Q: What does r2SCAN meta-GGA give for a substitutional silicon impurity at the arsenic site (site 1 of 2) in Cd2Ge2PAs3 (C2, no. 5) (substituted fraction x = 1/12)?
A: The a is 12.50 angstrom, the length of lattice vector b is 5.976 angstrom, the unit cell dimension c is 5.886 angstrom, the ⟨d⟩ from the doped site to its 4 NNs is 2.507 angstrom and the change in average atomic volume is -0.233 %.

Task: estimate the r2SCAN meta-GGA result for Ti4C3O (R-3m).
Answer: a 3.067 angstrom, unit cell dimension c 29.92 angstrom, volumetric mass density 4.978 g/cm3, avg. NN distance r_NN 2.115 angstrom and minimum interatomic distance 2.065 angstrom